* BiTiNbO6 [Pna21, no. 33]: r2SCAN formation energy -2.63 eV per atom
* Na2TeO4 [P21/c]: r2SCAN+rVV10 formation energy -1.60 eV per atom [experimental value: Na2TeO4 (phase not stated): formation enthalpy -313 kcal/mol (298 K)]
* ErRh2B2C [I4/mmm, no. 139]: PBEsol formation energy -0.61 eV per atom
* CsScO2 [Fd-3m, no. 227]: r2SCAN formation energy -2.85 eV per atom
* GaNbI8 [Cmcm, no. 63]: r2SCAN+U formation energy -0.56 eV per atom
* MnRh3 [Pm-3m]: r2SCAN formation energy -0.22 eV per atom
* beta-SrGe(PO4)2: r2SCAN formation energy -2.55 eV per atom
* Zr2CdTl [Cmmm, no. 65]: r2SCAN formation energy -0.17 eV per atom
* La2Ag5Al5 [Pmmm, no. 47]: r2SCAN formation energy -0.39 eV per atom
* Sc2V3O8 [Cmc21]: r2SCAN formation energy -3.07 eV per atom
* V2Mn3Al [Cmmm, no. 65]: r2SCAN formation energy -0.31 eV per atom
* K3Ta(O2)4 [I-42m, no. 121]: r2SCAN formation energy -1.57 eV per atom